The reaction AlMe2(OiPr) → AlMe(OiPr)* + Me* (AlMe2(OiPr) = isopropoxodimethylaluminium) at a full inhibitor layer of aniline (bound by aniline → C6H6N* + ½ H2; 2.7 per nm²) on bare W(110) (1.48 nm² cell) was studied in r2SCAN+rVV10 (remark: an unconfirmed saddle; the inhibitors move aside, over an unknown barrier), where its Bader charge on the reacting W atom in the transition state equals 0.22 e, its Bader charge on the reacting Al atom in the transition state equals 2.19 e and its Bader charge on the reacting C atom in the transition state equals -0.65 e.
Within rev-vdW-DF2//r2SCAN+rVV10, the reaction Ru(tmm)(CO)3 → Ru(tmm)(CO)2* + CO* (Ru(tmm)(CO)3 = tricarbonyl(trimethylenemethane)ruthenium) at a full inhibitor layer of diethyl disulfide (bound by Et2S2 → 2 C2H5S*; 2.8 per nm²), less one molecule per cell, on clean (100)-oriented TiN surface (1.78 nm² cell) (remark: not checked against measurements; other bonds change too) is found to have a reaction energy to the adsorbed products, relative to the separated reactants of 1.00 eV.
The reaction HfCl4 → HfCl3* + Cl* at a full inhibitor layer of imidazole (bound by imidazole + OH* → C3H3N2* + H2O; 3.3 per nm²) on a-HfO2 with an OH site density of 6.7 sites/nm² (1.19 nm² cell) was studied in rev-vdW-DF2//r2SCAN+rVV10 (remark: not checked against measurements; one patch of a glass that a learned potential made), where its reaction energy to the adsorbed products, relative to the separated reactants equals -1.47 eV.
RuO4 adsorbed on α-cristobalite SiO2(101) with 4.9 Si-H per nm² (1.63 nm² cell) was studied in transition-state theory on ωB97M-V//r2SCAN+rVV10 (remark: not checked against measurements; a lower, reacted state exists), where its Arrhenius activation energy of molecular desorption at 250 °C equals 0.21 eV, its log10 k_des (k_des in s⁻¹) for desorption of the intact molecule at 150 °C equals 12.4 and its log10 k_des (k_des in s⁻¹) for desorption of the intact molecule at 250 °C equals 12.9.
The reaction [C4H9S]* + TiBr4 → Br* + [C4H9S]TiBr3 at a full inhibitor layer of butanethiol (bound by BuSH → C4H9S* + ½ H2; 6.1 per nm²) on bare (111) face of copper (1.48 nm² cell) was studied in r2SCAN+rVV10 (remark: not checked against measurements; an inhibitor lifts off the surface, over an unknown barrier; includes a rearrangement of the surface; the top may be a constrained point on the way into the layer), where its ΔE‡ relative to the separated reactants equals 2.78 eV.
Within transition-state theory on HSE06-D3(BJ)//r2SCAN+rVV10, the reaction [C6H12BO2]* + Ru(tmm)(CO)3 → [C6H12BO2]Ru(tmm)(CO)2* + CO (Ru(tmm)(CO)3 = tricarbonyl(trimethylenemethane)ruthenium) at a full inhibitor layer of pinacolborane (bound by HBpin + H* → BC6H12O2* + H2; 1.7 per nm²) on amorphous Si3N4 with surface densities of 4.3 NH2 and 4.3 NH per nm² (1.16 nm² cell, gas at 10 Pa) (remark: not checked against measurements; its edge-sharing tetrahedra may be unusually reactive; one patch of a glass that a learned potential made; the slab has a lower form; with estimated vibrations) is found to have a lg(r_net / s⁻¹) per site, competing pathways excluded, T = 150 °C of -21.0, a lg(r_net / s⁻¹) per site, competing pathways excluded, T = 250 °C of -17.0 and a lg(r_net / s⁻¹) per site, competing pathways excluded, T = 350 °C of -14.3.
H2 adsorbed on a full inhibitor layer of butanoic acid (bound by nPrCOOH → C4H7O2* + ½ H2; 6.3 per nm²) on bare (0001) face of ruthenium (1.57 nm² cell) was studied in optB88-vdW//r2SCAN+rVV10 (remark: r2SCAN+rVV10 missed its lab check on layers' densities and losses), where its energy of molecular adsorption, with negative values meaning bound equals -0.29 eV.
Within ωB97M-V//r2SCAN+rVV10, the reaction Mo(C6H6)(C6H6·H)* + H2 → Mo(C6H6·H)(H2)* + C6H6 (with the co-reactant's H-H bond parted) on amorphous Ta2O5 with 4.7 OH per nm², carrying the product of O-H* + Mo(C6H6)2 → O-Mo(C6H6)(C6H6·H)* (1.27 nm² cell) (remark: not checked against measurements; a lower path may exist; from a constrained structure, not a true saddle; one patch of a glass that a learned potential made; the slab has a lower form) is found to have a reaction barrier from the adsorbed state of 1.05 eV and a ΔE‡ relative to the separated reactants of 0.95 eV.
The reaction Ru(tmm)(CO)3 → Ru(tmm)(CO)2* + CO (Ru(tmm)(CO)3 = tricarbonyl(trimethylenemethane)ruthenium) at a full inhibitor layer of butylphosphonic acid (bound by BuPO3H2 → PC4H10O3* + H*; 2.8 per nm²), less one molecule per cell, on native cobalt oxide, modelled as wurtzite CoO(0001) with 5.7 bridging OH/nm² (1.40 nm² cell, gas at 10 Pa) was studied in transition-state theory on rev-vdW-DF2//r2SCAN+rVV10 (remark: not checked against measurements; a product has no bond to the surface, and might desorb; an unconfirmed saddle; this method nearly closes the oxide's gap; with estimated vibrations), where its log10 of the backward rate constant (s⁻¹) at 250 °C equals 2.7.
Within transition-state theory on rev-vdW-DF2//r2SCAN+rVV10 (no better than guessing on published processes), the initial uptake of tris(acetylacetonato)ruthenium with no inhibitor on pristine Ru(0001) compared to a-TiO2 with a surface OH density of 4.1 per nm² (precursor at 10 Pa) (remark: this method missed its lab check on sticking probabilities; first steps on ideal surfaces, not a film's selectivity; one patch of a glass that a learned potential made; this approach missed its lab check on selectivity; uptake on Ru(0001) may be too high; uptake on TiO2 may be too high) is found to have a log10 of the uptake selectivity for Ru(0001) over TiO2 (ratio of rates) at 150 °C of 9.5, a log10 of the uptake selectivity for Ru(0001) over TiO2 (ratio of rates) at 250 °C of 9.2 and a log10 of the uptake selectivity for Ru(0001) over TiO2 (ratio of rates) at 350 °C of 9.1.
Within transition-state theory on optB88-vdW//r2SCAN+rVV10, HfCl4 adsorbed on a full inhibitor layer of aniline (bound by aniline → C6H6N* + ½ H2; 3.0 per nm²), less one molecule per cell, on bare Rh(111) (0.99 nm² cell) (remark: not checked against measurements; its electronic state is in doubt; r2SCAN+rVV10's magnetism here may be an artefact; the inhibitors move aside, over an unknown barrier; with estimated vibrations) is found to have an Arrhenius activation energy of molecular desorption at 250 °C of 1.56 eV, a log10 k_des (k_des in s⁻¹) for desorption of the intact molecule at 150 °C of -1.1, a log10 k_des (k_des in s⁻¹) for desorption of the intact molecule at 250 °C of 2.5 and a log10 k_des (k_des in s⁻¹) for desorption of the intact molecule at 350 °C of 4.9.
Within transition-state theory on rev-vdW-DF2//r2SCAN+rVV10, MoCl5 adsorbed on a full inhibitor layer of butanethiol (bound by BuSH + OH* → C4H9S* + H2O; 5.8 per nm²), less one molecule per cell, on hydroxylated hexagonal La2O3(0001) (10.0 OH/nm²) (1.20 nm² cell, gas at 10 Pa) (remark: not checked against measurements; the slab has a lower form; the surface has many forms, and lower ones may exist; with estimated vibrations) is found to have a log10(equilibrium coverage) of the molecularly adsorbed species at 400 °C, as a fraction of sites and with reactions neglected of -7.9.